compound, system, theory, remark, result
N2H4(ads) → NH2NH(ads) + H(ads) on Mo(110) at a Br precoverage of 6.2 nm⁻², simulation cell of 1.12 nm² in the surface plane, optB88-vdW//rev-vdW-DF2, the same calculation in rev-vdW-DF2 missed its lab check on clean surfaces' barriers, "Ea from the adsorbed reactant 0.81 eV; reverse Ea relative to isolated adsorbed products 1.79 eV; TS energy shift, covered minus clean surface, gas-referenced 0.34 eV"
the reaction CH3C(C)C(CH3)O* → CH3C(C)C(CH2)O* + H* on Ru(0001), -, r2SCAN+rVV10//rev-vdW-DF2, the same calculation in rev-vdW-DF2 missed its lab check, Ea from the adsorbed reactant 0.52 eV
reaction CNH* → NH* + C* on Sc/Si-terminated ScSi(010) (axes c < a < b), -, rev-vdW-DF2, this method missed its lab check; the program warned about an electronic state, Ea from the adsorbed reactant 1.18 eV
scission of HN(CH3)2* into CH3NHCH2* and H* on Si-terminated MnP-type RhSi(011) (cell axes ordered b < a < c), -, rev-vdW-DF2, this method missed its lab check, Ea from the adsorbed reactant 1.41 eV; transition-state energy relative to the gas-phase reactant -0.19 eV
the reaction CH2OH* → CH2* + OH* on Al-terminated θ-CuAl2(001), -, RPBE//rev-vdW-DF2, -, Ea from the adsorbed reactant 0.53 eV
CH3CCH(ads) → CH3CC(ads) + H(ads) on Si-terminated PtSi(011) (axes b < a < c), -, rev-vdW-DF2, this method missed its lab check, Ea from the adsorbed reactant 2.00 eV; transition-state energy relative to the gas-phase reactant -0.23 eV
dissociation step Al(CH3CH(CH2)CH3)I_ads → Al(CH3CH(CH2)CH3)_ads + I_ads at the Al/Sc-terminated (111) face of Al3Sc, -, r2SCAN+rVV10//rev-vdW-DF2, the same calculation in rev-vdW-DF2 missed its lab check, Ea from the adsorbed reactant 0.05 eV
reaction Mo((CH3)3CN)2(N(CH3)2)2* → Mo((CH3)3CN)(N(CH3)2)2* + (CH3)3CN* on Si-terminated tetragonal MoSi2(112) precovered with 15.7 Si per nm², simulation cell of 1.65 nm² in the surface plane, optB88-vdW//rev-vdW-DF2, "the same calculation in rev-vdW-DF2 missed its lab check on clean surfaces' barriers; the surface itself rearranges; the layer rearranges into a lower form than its reference; the search may have missed a lower arrangement of the layer; the layer is metastable; only an estimate, as no saddle converged", Ea from the adsorbed reactant 1.26 eV; transition-state energy relative to the gas-phase reactant -2.12 eV
the reaction Ir(EtCp)* → Ir(cyclo[C(CHCH3)CHCHCHCH])* + H* on Al/Ir-terminated IrAl(110), -, r2SCAN+rVV10//rev-vdW-DF2, the same calculation in rev-vdW-DF2 missed its lab check, Ea from the adsorbed reactant 0.63 eV
splitting of surface-bound SiHCl3 into surface-bound SiCl3 and H on the Ni/Si-terminated (111) face of NiSi already carrying 2.6 adsorbed silicon atoms per square nanometer, simulation cell of 1.16 nm² in the surface plane, optB88-vdW//rev-vdW-DF2, the same calculation in rev-vdW-DF2 missed its lab check on clean surfaces' barriers, "Ea from the adsorbed reactant 0.52 eV; transition-state energy relative to the gas-phase reactant 0.00 eV; TS energy shift, covered minus clean surface, gas-referenced 0.13 eV"
C2H2* → 2 CH* on the Si-terminated IrSi(011) surface (b < a < c), -, RPBE//rev-vdW-DF2, a much lower path may exist, Ea from the adsorbed reactant 2.28 eV; transition-state energy relative to the gas-phase reactant 0.71 eV
SiFI3* → SiI3* + F* on the Si-terminated C54-TiSi2(111) surface, -, r2SCAN+rVV10//rev-vdW-DF2, "the same calculation in rev-vdW-DF2 missed its lab check; the path may rise further; only an estimate, as no saddle converged; further bonds break past the saddle", Ea from the adsorbed reactant 0.35 eV; transition-state energy relative to the gas-phase reactant -0.28 eV
surface dissociation step AlHCl* + * → AlH* + Cl* on Al/Co-terminated CoAl(110), -, optB88-vdW//rev-vdW-DF2, the same calculation in rev-vdW-DF2 missed its lab check, Ea from the adsorbed reactant 0.96 eV
the reaction SiCl3OCH3* → SiCl2OCH3* + Cl* on Si-terminated TaSi2(10-12), -, r2SCAN+rVV10//rev-vdW-DF2, the same calculation in rev-vdW-DF2 missed its lab check, Ea from the adsorbed reactant 0.65 eV; transition-state energy relative to the gas-phase reactant 0.13 eV
the reaction SiF* → F* + Si* on Ir(211), -, rev-vdW-DF2, this method missed its lab check, Ea from the adsorbed reactant 1.92 eV
the reaction Rh(C2H4)2(Cp)* → Rh(C2H4)(Cp)* + C2H4* on Rh(111) precovered with 1.3 (Cp) per nm², 1.57 nm² cell, optB88-vdW//rev-vdW-DF2, the same calculation in rev-vdW-DF2 missed its lab check on clean surfaces' barriers, "Ea from the adsorbed reactant 0.94 eV; TS energy shift, covered minus clean surface, gas-referenced -0.28 eV"